{"compound": "RuAl(110) (clean surface)", "system": "S atom (bonded to 2 H, and to 2 Ru of the surface) of intact adsorbed H2S, coverage 1.00 per nm²", "method": "PBEsol ΔSCF on r2SCAN+rVV10 geometries", "remark": "its lab check passed, but had no case like this; at best metastable, as a reacted form is lower", "EB(S 2p3/2) (EF = 0, calibrated to one experimental line) [eV]": 164.23}
{"compound": "α-cristobalite SiO2(101) with 4.9 single silanols per nm²", "system": "S atom (in C2H5S; bonded to C, and to Si of the surface; accepting an H bond from O) of the adsorbed product of the step OH* + EtSH → SEt* + H2O, coverage 0.61 per nm²", "method": "HSE06 ΔSCF on r2SCAN+rVV10 geometries", "remark": "its lab check passed, but had no case like this; the product may have lower forms", "EB(S 2p3/2) (adsorbate-free surface E_vac = 0, calibrated to one experimental line) [eV]": 168.55}
{"compound": "bare Ru(0001)", "system": "S atom (in CH3S; bonded to C, and to 3 Ru of the surface) of reacted MeSH (split into CH3S (on Ru) and H (on Ru)), coverage 0.99 per nm²", "method": "r2SCAN ΔSCF on r2SCAN+rVV10 geometries", "remark": "its lab check passed, but had no case like this; other products may be lower", "EB(S 2p3/2) (EF = 0, calibrated to one experimental line) [eV]": 162.88}
{"compound": "bare Si(100) slab with p(2×2) dimer buckling", "system": "S atom (in CH3S; bonded to C, and to Si of the surface) of reacted MeSH (split into CH3S (on Si) and H (on Si)), coverage 0.85 per nm²", "method": "HSE06 ΔSCF on r2SCAN+rVV10 geometries", "remark": "its lab check passed, but had no case like this; other products may be lower", "EB(S 2p3/2) (adsorbate-free surface E_vac = 0, calibrated to one experimental line) [eV]": 167.27}
{"compound": "Mo(110) slab with a p(2×1) array of O adatoms in threefold-coordinated hollows (½ monolayer)", "system": "S atom (bonded to 3 O and C) of intact adsorbed MeSO3H, coverage 0.89 per nm²", "method": "PBEsol ΔSCF on r2SCAN+rVV10 geometries", "remark": "its lab check passed, but had no case like this; at best metastable, as a reacted form is lower", "EB(S 2p3/2) (EF = 0, calibrated to one experimental line) [eV]": 168.22}
{"compound": "Cu(111) (clean surface)", "system": "S atom (bonded to 3 Cu of the surface) of reacted COS (split into CO (on Cu) and S (on Cu)), coverage 1.14 per nm²", "method": "PBEsol ΔSCF on r2SCAN+rVV10 geometries", "remark": "its lab check passed, but had no case like this; other products may be lower", "EB(S 2p3/2) (EF = 0, calibrated to one experimental line) [eV]": 160.84}
{"compound": "zinc-blende ZnS(110), with one H2S for each top Zn, a third of them split into SH and H", "system": "surface S atom (bonded to H and Zn, and to Hf of the adsorbate; 0.3 Å below the adsorbate-free surface's top heavy atom; one of 2 alike) beside the adsorbed product of the step S-H* + HfCl4 → S-HfCl3* + HCl, coverage 0.82 per nm²", "method": "HSE06 ΔSCF on r2SCAN+rVV10 geometries", "remark": "its lab check passed, but had no case like this; the surface is metastable, as it has a lower form; the product may have lower forms", "EB(S 2p3/2) (adsorbate-free surface E_vac = 0, calibrated to one experimental line) [eV]": 167.18, "binding energy offset of the sulfur 2p3/2 photoemission peak from the substrate's own peak [eV]": 0.82}
{"compound": "hydroxylated monoclinic HfO2(-111), with 2.3 terminal OH and 2.3 bridging OH per nm²", "system": "S atom (in ClOS; bonded to O and Cl, and to O of the surface) of reacted SOCl2 (split into ClOS (on Hf and O) and Cl (on Hf)), coverage 0.76 per nm²", "method": "HSE06 ΔSCF on r2SCAN+rVV10 geometries", "remark": "its lab check passed, but had no case like this; other products may be lower; less sure, as electrons probably drifted into a level that the hole pulls down", "EB(S 2p3/2) (adsorbate-free surface E_vac = 0, calibrated to one experimental line) [eV]": 173.01}
{"compound": "TiN(100) (clean surface)", "system": "S atom (bonded to H and C, and to Ti of the surface) of intact adsorbed HexSH, coverage 0.86 per nm²", "method": "PBEsol ΔSCF on r2SCAN+rVV10 geometries", "remark": "its lab check passed, but had no case like this", "EB(S 2p3/2) (EF = 0, calibrated to one experimental line) [eV]": 164.31}